DFT results

## WZ indium(III) arsenide, ε_biax = -3% in the (0001) plane
GGA-PBE results
ε_⊥ (normal to the (0001) plane): 1.638 %

## rhombohedral Ga4AlP2As3 in R3m, ε_biax = +0.5% in the (0001) plane
LDA results
ε_⊥ (normal to the (0001) plane): -0.245 %

## dhcp Pd in P63/mmc, +2% biaxial strain in the (0001) plane
GGA-PBE results
ε_⊥ (normal to the (0001) plane): -1.951 %

## SnPtS3Se in P3m1, -2.4% biaxial strain in the (0001) plane
PBE+D3(BJ) results
ε_⊥ (normal to the (0001) plane): 2.555 %

## rhombohedral Hg2Zn5S6Se in R3m, ε_biax = -1.5% in the (0001) plane
GGA-PBE results
ε_⊥ (normal to the (0001) plane): 1.006 %

## trigonal ordered Na0.5Li0.5S in P3m1, ε_biax = +0.5% in the (0001) plane
GGA-PBEsol results
ε_⊥ (normal to the (0001) plane): -0.164 %

## trigonal VMoN2 in P3m1, ε_biax = -1% in the (0001) plane
GGA-PBEsol results
ε_⊥ (normal to the (0001) plane): 0.515 %

## Sn2S3Se in P3m1, -2% biaxial strain in the (0001) plane
PBE+D3(BJ) results
ε_⊥ (normal to the (0001) plane): 1.558 %

## Ga3Al2Sb3Bi2 in R3m, -1% biaxial strain in the (0001) plane
GGA-PBEsol results
ε_⊥ (normal to the (0001) plane): 0.526 %

## trigonal TiTaAl2 in P3m1, ε_biax = +1.2% in the (0001) plane
GGA-PBE results
ε_⊥ (normal to the (0001) plane): -0.632 %

## rhombohedral Ni2Al5 in R-3m, ε_biax = +1.6% in the (0001) plane
LDA results
ε_⊥ (normal to the (0001) plane): -0.741 %

## 3R-gallium(II) selenide, ε_biax = +1.5% in the (0001) plane
PBE+D3(BJ) results
ε_⊥ (normal to the (0001) plane): -1.010 %

## Hf2ZrCr2N5 in R3m, +1.5% biaxial strain in the (0001) plane
GGA-PBEsol results
ε_⊥ (normal to the (0001) plane): -1.232 %

## trigonal Sn3S5Se in P3m1, ε_biax = +1.5% in the (0001) plane
PBE+D3(BJ) results
ε_⊥ (normal to the (0001) plane): -1.473 %

## θ-TaN in P-6m2, +0.5% biaxial strain in the (0001) plane
GGA-PBEsol results
ε_⊥ (normal to the (0001) plane): -0.182 %

## alpha-quartz silicon dioxide, ε_biax = +2% in the (0001) plane
GGA-PBEsol results
ε_⊥ (normal to the (0001) plane): -0.256 %